DFT results

compound	symmetry	case	functional	remark	electron capture barrier E$_b$ (classical, CCD, initial charge state q = +4) [eV]	activation barrier for capture of an electron at charge +4, Marcus model [eV]
monoclinic HfO2	P21/c	interstitial Mo, net spin 2 μB at charge +4 and 1 μB at charge +3	r2SCAN	the spin is unsure; an unsure charge correction; such barriers missed their lab check, and real ones can be far lower	2.15	2.02